Calculated properties

Crystal; System; Method; Remark; Stable charge state at the VBM of Si₀.₇₅Ge₀.₂₅ [e]; Stable charge state for the Fermi level at the Si₀.₇₅Ge₀.₂₅ conduction band minimum [e]
a Si vacancy with added 3 H near the interface of pseudomorphic Si0.75Ge0.25 on Si(001); 3.4 Å into the Si from interface 1; HISS; "one site in one model; shallow levels aren't counted"; 0.00; -1
regular Si-Si bond with an added F atom near the SiO₂/Si₀.₇₅Ge₀.₂₅(001) interface, Si₀.₇₅Ge₀.₂₅ strained to Si; in the Si₀.₇₅Ge₀.₂₅, 1.6 Å away from interface 1; TASK; "one site in one model; shallow levels aren't counted; its depth differs with its charge"; 1; -1